Computed values

Compound	Symmetry	Case	Functional	Calculated direct band gap [eV]
Pb₂HgS₃	C2/m	(010) slab, 14.8 Å thin film	HISS+SOC	1.792